Computed values

Task: estimate the r2SCAN result for ruthenium substituted for silicon at the coincidence interface between silicon-terminated CoSi2(111) and tantalum-terminated WC-structured TaN(0001) (solute coverage 1 atom per 0.86 nm², 7:12 coincidence cell, 10.9° rotation, TaN strained -2.2% and -2.2%) (remark: not checked against measurements; an idealized interface, with no sites tried inside the TaN; may depend strongly on the coverage; the conductor would break within itself first).
Answer: ΔE_FS of a substitutional solute, bulk CoSi2 site to CoSi2 fracture surface (negative if bound) -0.79 eV